First-principles data

With r²SCAN+rVV10//rev-vdW-DF2, we obtain for the reaction CH2NH* → CH2N* + H* on Ru(10-11) (remark: not checked against measurements) a ΔE of reaction with adsorbates at infinite separation of -0.33 eV.

With PBE0-D3(BJ)/SMD//B3LYP-D4, we obtain for the aqueous cleavage of the Ge-O bond of GeH2(GeH3)-OH (a cluster model of germanium) by HF2⁻ (3 further explicit waters, etchant at 1 mol/L, associative path) (remark: this method missed its lab check; rough, as its top isn't a saddle) a maximum Gibbs energy rise from the reactants or any minimum to a later transition state at 25 °C of 57.6 kJ mol⁻¹ and a log₁₀(k_TST/s⁻¹) per bond (25 °C, [etchant] = 1 M) of 2.7.

With r²SCAN-D4//ωB97X-D3(BJ), we obtain for the product complex (PC) of Al(CH3)3(g) + Si(OCH3)(OSiH3)3(g) → Al(CH3O)(CH3)2(g) + Si(CH3)(OSiH3)3(g) (singlet; second reactant: a molecular model of a methoxy group; surface modeled: silica) (remark: not checked against measurements) a H − H(separated reactants) at 298 K of -116.1 kJ mol⁻¹.

With rev-vdW-DF2, we obtain for an ordered monolayer of the phosphonic acid C10H6F17O3P (R-PO(OH)2 → RPO3H* + ½ H2, R = 1H,1H,2H,2H-perfluorodecyl) on pristine (110) facet of Mo (coverage 3.58 molecules nm⁻², 1 per surface cell) (remark: this kind of calculation missed its lab check; such changes were mostly too negative) a ΔWF upon coating of -0.32 eV.

With transition-state theory on rev-vdW-DF2//r²SCAN+rVV10, we obtain for (1,3-cyclohexadiene)(p-cymene)ruthenium adsorbed on a-TiO2 (4.1 OH/nm²) (surface cell area 1.46 nm², p = 10 Pa) (remark: not checked against measurements; one patch of a glass that a learned potential made) a log10 θeq of the intact molecule at 250 °C, neglecting reactions of -4.8.

With ωB97M-V//ωB97X-D3(BJ), we obtain for the gas-phase ion-pair formation e⁻ + ZrCl2(NH2) → ZrCl(NH2)⁺ + Cl⁻ + e⁻ (remark: not checked against measurements) a thermodynamic energy threshold E_thr at 0 K of 8.37 eV.

With r²SCAN+rVV10, we obtain for Y in place of Hf paired with a vacancy of O at the 180° domain wall on (010) in polar orthorhombic (Pca21) HfO2 (with the tetragonal pattern kept and the polar layers in register, charge +1, defect at (0, 0, 0) and (-0.25, -0.25, 0.25) of the non-polar parent's cell, 3-fold O site, one defect per 53 Å² of wall, wall moving with oxygen staying in its cation tetrahedron) (remark: not checked against measurements) an activation energy for motion of an equal area of pristine domain wall of 0.264 eV.

With r²SCAN, we obtain for wurtzite AlN co-doped with Ca (16.7% of cation sites) and Si (16.7% of cation sites) ((0001) growth plane, +3% biaxial strain, one quasi-random Al32Ca8Si8N48 simulation cell, free of domain walls) (remark: not checked against measurements) a second-order elastic constant C11 of 261 GPa, a second-order elastic constant C12 of 91 GPa, a second-order elastic constant C13 of 94 GPa, a second-order elastic constant C33 of 248 GPa and a second-order elastic constant C44 of 103 GPa.

With ωB97X-D3(BJ), we obtain for the post-reaction complex of the ligand exchange IrF6 + AlCl3 → IrClF5 + AlCl2F in the gas phase (quartet state) an Ir–F distance (bond broken in the reaction) of 3.96 angstrom, a Mayer bond order of the reaction's scissile Ir–F bond of 0.00, an Al–Cl distance (bond broken in the reaction) of 3.67 angstrom, a Mayer bond order of the reaction's scissile Al–Cl bond of 0.00, a r(Ir–Cl) for the bond made in the reaction of 2.18 angstrom and a Mayer bond order of the new Ir–Cl bond made by the reaction of 1.19.

With HSE06+D3(BJ)//r²SCAN+rVV10, we obtain for a single Zn adatom on bare α-Al2O3(0001) (unreacted with the surface) (remark: the same calculation in r2SCAN+rVV10 missed its lab check; the program warned about an electronic state) a −E_ads, relative to the free atom (positive for stable adsorption) of 0.37 eV.

Calculations on w-AlN with 2.08% P on the anion sublattice (fully relaxed Al48PN47 supercell) with HSE06 (remark: this method missed its lab check) yield a theoretical E_gap (counting any defect levels) of 4.7 eV.

Calculations on O2 adsorbed on Rh(111) precovered with 11.9 O per nm² (1.01 nm² cell) with rev-vdW-DF2 (remark: this method missed its lab check on clean surfaces) yield an adsorption energy, with more negative values meaning stronger binding of -0.33 eV.

Calculations on an O vacancy with added N near the interface of monoclinic HfO2(001) on amorphous SiO2 (at a depth of 0.2 Å in monoclinic HfO2 from interface 1) with HSE06 (remark: one site in one model; this method missed its lab check) yield a Fermi contact coupling of 14N at the atom carrying the most spin, charge state 0 of 32.3 MHz.

Calculations on the reaction O-H* + Si2H6 → O-SiH2(SiH3)* + H2 on NH2/OH/NH-terminated amorphous Si2N2O (1.7, 3.4 and 3.4 groups/nm², respectively) (surface cell area 1.18 nm², p = 10 Pa) with transition-state theory on ωB97M-V//r²SCAN+rVV10 (remark: r2SCAN+rVV10 missed its lab check on sticking probabilities; its edge-sharing tetrahedra may be unusually reactive; one patch of a glass that a learned potential made; the slab has a lower form) yield an Arrhenius activation energy of the reaction from the adsorbed state at 250 °C of 1.49 eV, a log10 of the first-order rate constant for reaction of the adsorbed species, in s⁻¹, at 250 °C of -2.3, a log10(k_−1/s⁻¹) for the reverse step at 250 °C of -7.2 and a log10 of the reactive sticking coefficient at 250 °C of -13.8.

Calculations on polar orthorhombic Hf0.5Zr0.5O2 (space group Pca2_1) with 6.25% of the cations replaced by Ga and 3.12% of the anions replaced by F (unstressed, disorder represented by a single Hf15Zr15Ga2O62F2 quasirandom cell) with PBEsol yield an εr^S (static, mean) of 24.3, a static k value along the long a-axis at fixed strain of 21.4, a constant-strain static dielectric constant, b-axis component of 26.0 and an εc at fixed strain (static, polar axis) of 25.4.

Calculations on a Zn atom (bonded to 5 O; 2.95 Å from the defect) at interstitial H (charge -1; as a hydroxyl; nearest metals Zn at 2.5 Å, In at 2.7 Å, In at 2.8 Å, Ga at 2.9 Å and Zn at 2.9 Å) in amorphous phase of In-Ga-Zn-O with 2:2:1 cation stoichiometry with r²SCAN (remark: such values missed their lab check; a learned potential made the glass; it may ionize in a larger cell; metals trap two of the electrons, and in HSE06 such forms are almost never as stable as charge +1; includes a lasting rearrangement of the glass) yield a ⁶⁷Zn quadrupole coupling C_Q (eQV_zz/h) of -26.4 MHz and a η (EFG) of 0.64.

Calculations on gaseous Se(NH2)(NEtMe) (name: amido(ethylmethylamido)selenium) with CCSD(T)//ωB97X-D3(BJ) (remark: not checked against measurements) yield a vertical ionization potential of 8.52 eV.

Calculations on the gas-phase dissociative ionization e⁻ + Hf(NMe2)(OH)2 → Hf(OH)2⁺ + NMe2 + 2 e⁻ with r²SCAN-D4//ωB97X-D3(BJ) (remark: not checked against measurements) yield a thermodynamic energy threshold E_thr at 0 K of 10.23 eV.

With HISS, we obtain for Be_Hf in monoclinic HfO2 (P21/c) (total magnetic moment 1 μB for q = -1 and 0 μB for q = -2) (remark: it has rearranged away from the named sites; one charge is never the lowest (negative U); such values missed their lab check) a vertical emission energy for radiative electron capture at charge state -1 of 3.55 eV and a vertical electron photoionization energy of the defect in charge state -2 of 6.45 eV.

Calculations on the As_Si–N_i pair in Si (spin-1/2 center with charge +1 and roughly C1 symmetry) with HSE06 (remark: this charge is never the stable one) yield a total net spin on arsenic atoms of 0.01 electrons, a total net spin on nitrogen atoms of 0.02 electrons and a total net spin on silicon atoms of 0.97 electrons.

With PBEsol on HSE06 geometries, we obtain for the model's 4 O atoms bonded to four Al in the amorphous Al2O3 in a stack of layer of (100)-oriented o-HfO2 with an amorphous Al2O3 underlayer (remark: atoms' shifts narrowly missed their lab check; one small model of the interface; the band offset between the layers probably has the wrong sign) a mean initial-state O 1s binding-energy shift (relative to the mean line inside the orthorhombic HfO2) of -0.03 eV, a lowest initial-state O 1s binding-energy shift (relative to the mean line inside the orthorhombic HfO2) of -0.33 eV and a highest initial-state O 1s binding-energy shift (relative to the mean line inside the orthorhombic HfO2) of 0.23 eV.

Calculations on an ordered monolayer of the carboxylic acid C13H26O2 (R-COOH → RCOO* + H*, R = dodecyl, H* on a surface anion) on bare monoclinic WO3(001) (3.69 molecules per nm², 2 per cell) with rev-vdW-DF2 (remark: this kind of calculation missed its lab check; such tilts were far too large; protons moved, so the layer isn't quite the equation's product) yield a mean polar angle of the tail axes w.r.t. the surface normal of 49 °.

With HSE06-D3//r²SCAN+rVV10, we obtain for adsorbed NH3 on amorphous InGaZnO4 at an OH coverage of 6.9 groups per nm² (molecularly adsorbed at 0.86 per nm²) (remark: not checked against measurements; one small patch, and a learned potential made the glass; the surface is metastable, as it has a lower form) an Ead (negative values indicate attraction to the surface) of -0.95 eV.

With rev-vdW-DF2, we obtain for Mo(NH2)F* dissociation to Mo(NH2)* and F* on the Mo/N termination of β-Mo2N(001) (remark: this method missed its lab check; the program warned about an electronic state) an activation energy from the adsorbed reactant of 1.09 eV.

Calculations on the aqueous cleavage of the Si-Si bond of Si(OH)3-SiH3 (a cluster model of silicon) by HCl (3 further explicit waters, etchant at 1 mol/L, its parts already together, direct path with no adduct) with PBE0-D3(BJ)/SMD//B3LYP-D4 (remark: this method missed its lab check) yield a free energy of the pre-reaction complex with respect to the isolated reactants at 25 °C of 10.5 kJ mol⁻¹, a Gibbs energy of activation Δ‡G at 25 °C referenced to the separated reactants (Si–Cl bond making, Si–Si bond breaking, 2 hydrogen transfers) of 122.3 kJ mol⁻¹ and a ΔG(separated reactants → product complex) at 25 °C of -52.3 kJ mol⁻¹.

Calculations on the reaction SiH4(g) → SiH3* + H* (dissociative adsorption; SiH3 goes to the N atom and H to the Ga atom) at two top atoms that surface each other across a trough (bare Ga and bare N) on clean GaN(10-10) (1.32 nm² cell) with r²SCAN+rVV10 (remark: this method missed its lab check on barriers; no saddle was found; the barrier from the intact adsorbed state is unknown) yield a forward barrier from the beginning of the reaction path of 0.00 eV.

With CCSD(T)//ωB97X-D3(BJ), we obtain for SH⁻ formation from gaseous Nb(SH)2 by electron-induced ion-pair dissociation, leaving Nb(SH)⁺ (remark: not checked against measurements) a thermodynamic energy threshold E_thr at 0 K of 8.56 eV.

With r²SCAN ΔSCF, we obtain for a Ga atom (with a share of the trapped electrons; neighbours O at 1.88, 1.90 and 1.91 Å; nearest metal Ga at 2.49 Å; 3.48 Å from the defect) at interstitial H (charge -1; as a hydroxyl; nearest metals Ga at 2.6 Å, Ga at 2.6 Å, Ga at 2.8 Å, Ga at 2.8 Å and Ga at 2.9 Å) in non-crystalline Ga2O3 (remark: not checked against measurements; a learned potential made the glass; metals trap two of the electrons, and in HSE06 such forms are almost never as stable as charge +1; without the cell's charged background, about 0.2 eV higher per unit of positive charge) a ΔBE(Ga 2p) relative to the Ga mean in the defect-free film of -0.88 eV.

Calculations on a Ga vacancy near the interface of Al2O3 on GaN(0001) (6.1-Å depth in GaN relative to interface 1, (0001) (Ga-polar) GaN face adjoining Al2O3, bonded to 4 N atoms) with TASK (remark: one site in one model; the defect moves or rebonds away from this site; a broken-symmetry spin state; the same calculation in HSE06 missed its lab check) yield an effective U for charge state +2 of -0.65 eV and an effective U for charge state +1 of 0.16 eV.

With HSE06, we obtain for interstitial O in a stack with an a-Al2O3 dielectric, TaN(001) top and bottom electrodes and 4.8 extra O per nm² (depth in electrode 3.3 Å (from interface 1), sheet density 8.0×10¹³ cm⁻²) (remark: one site in one model; not checked against measurements) a formation energy at the metal gate Fermi level, chemical potential from O2 molecules of -0.48 eV.

Calculations on polar orthorhombic (Pca21) ZrO2 with Al on 12.5% of the cation sites, Ti on 6.25% of the cation sites and compensating vacancies on 3.12% of the O sites (stress-free, one quasi-random Zr26Al4Ti2O62 cell, single domain, axis 1 the long one and 3 along the polarization as counted from fluorite) with LDA (remark: not checked against measurements) yield a second-order elastic constant C11 of 287 GPa, a second-order elastic constant C22 of 322 GPa, a second-order elastic constant C33 of 326 GPa, a second-order elastic constant C23 of 112 GPa, a second-order elastic constant C13 of 83 GPa and a second-order elastic constant C12 of 118 GPa.

With r²SCAN+rVV10, we obtain for atomic F adsorbed on α-cristobalite SiO2(101) with 4.9 Si-H per nm² (adsorbate loading of 0.61 per nm²) (remark: not checked against measurements; at best metastable, as a reacted form is lower in r2SCAN+rVV10; a bond of the surface opens) an Ead (negative values indicate attraction to the surface) of -0.94 eV and a binding energy relative to ½ F2 (negative = more stable than ½ F2) of -0.08 eV.